{"compound": "(101) T-YTaO4 surface", "system": "O-terminated, with Y beneath, from the bulk band edges", "method": "HSE06", "ionization potential (IP) [eV]": 6.5}
{"compound": "Nb1 Si1 Te1", "space_group": "P4/nmm", "method": "r2SCAN+rVV10", "exfoliation energy [meV/Å²]": 27.6, "energy per atom required to isolate a layer from the bulk [meV per atom]": 57, "monolayer DOS at EF [per eV per atom]": 0.42, "work function of the layer [eV]": 4.47, "geometric thickness of one layer (without vdW radii) [Å]": 6.80}
{"compound": "Ge2 Pd1 Te4", "space_group": "R-3m", "method": "r2SCAN+rVV10", "mean atomic volume [Å³ per atom]": 27}
{"compound": "Cu6 Nb1 Te8 V1", "space_group": "P-42m", "system": "Ti_Nb center, in the growth that favours it most", "method": "r2SCAN+rVV10 with HSE06 band edges", "formation energy at the VBM for charge state 0 [eV]": 0.34, "formation energy at the VBM for charge state -1 [eV]": 0.41}
{"compound": "SbAsTeSe2", "space_group": "R3m", "system": "Te vacancy", "method": "r2SCAN+rVV10 with HSE06 band edges", "remark": "further charges may be stable", "ε(0/+2) − Ev [eV]": 0.40, "Ec − ε(0/+2) [eV]": 0.08}
{"compound": "ZnGaAsS", "space_group": "R3m", "system": "Si on Ga's site", "method": "DD-RSH-CAM", "ε(0/+1) − Ev [eV]": 2.17, "Ec − ε(0/+1) [eV]": 0.02}
{"compound": "(110) Mn1 Sc2 Se4 surface", "space_group": "Fd-3m", "system": "terminated by a half-occupied layer of Se, with a half-occupied layer of Sc, a half-occupied layer of Se and MnScSe2 beneath", "method": "r²SCAN", "local magnetic moment of the topmost Mn atoms [Bohr magnetons]": 4.25}
{"compound": "As1 Ga1", "system": "V_Ga-Sn_Ga associate", "method": "r²SCAN", "remark": "Sn_Ga–v_Ga can rearrange into a lower defect", "minimum computed energy of the pair at 5.67 Å relative to the pair at its shortest separation (total charge -2) [eV]": 0.27}
{"compound": "pyrite-type MgSe2", "system": "S_Se center", "method": "r2SCAN with HSE06 band edges", "ZPL energy for hole capture by the -1 charge state [eV]": 2.13, "Franck–Condon shift for hole capture at charge -1 [eV]": 1.01, "mean energy of the phonons coupled to hole capture by a centre of charge -1 [meV]": 23, "S (Huang–Rhys, lower bound) for h⁺ capture at q = -1": 44.3, "classical activation barrier to radiationless hole capture at a centre of charge -1 [eV]": 0.31, "Eem (radiative h⁺ capture, initial charge -1) [eV]": 1.11}
{"compound": "Ba1 S4 Tb2", "space_group": "Pnma", "system": "V_Tb center, site 4c at 0.07 0.25 0.39, in the growth that favours it most", "method": "r2SCAN+rVV10 with HSE06 band edges", "remark": "further charges may be stable", "formation energy at the VBM for charge state +3 [eV]": 1.85, "formation energy at the VBM for charge state +2 [eV]": 2.13, "formation energy at the VBM for charge state +1 [eV]": 2.24, "formation energy at the VBM for charge state 0 [eV]": 3.46, "formation energy at the VBM for charge state -1 [eV]": 3.98, "formation energy at the VBM for charge state -2 [eV]": 5.16}
{"compound": "(101) As4 Si1 Sn1 Zn2 surface", "space_group": "I-42m", "system": "terminated by a half-occupied layer of Sn, with As beneath, from the bulk band edges", "method": "HSE06", "ionization potential (IP) [eV]": 4.9}
{"compound": "N1 O6 Ta3", "space_group": "Cm", "system": "V_N center, site 2a at 0.94 0 0.79", "method": "r2SCAN with HSE06 band edges", "remark": "further charges may be stable; By its imaginary polar vibration the perfect crystal would distort at 0 K, and these numbers are for the undistorted form", "number of unpaired spins in charge state +3": 0.00, "number of unpaired spins in charge state +2": 1, "number of unpaired spins in charge state +1": 0.00}